{"formula": "orthorhombic PtRh6W5", "sg": "Immm", "xc": "r2SCAN", "reflectivity at 450 nm [%]": 61, "reflectivity at 550 nm [%]": 65, "reflectivity at 633 nm [%]": 66, "reflectivity at 650 nm [%]": 66}
{"formula": "tetragonal ordered Ba2.5Ca0.5Mg2", "sg": "P4/mmm", "xc": "r2SCAN", "reflectivity at 450 nm [%]": 50, "reflectivity at 550 nm [%]": 53, "reflectivity at 633 nm [%]": 48, "reflectivity at 650 nm [%]": 47}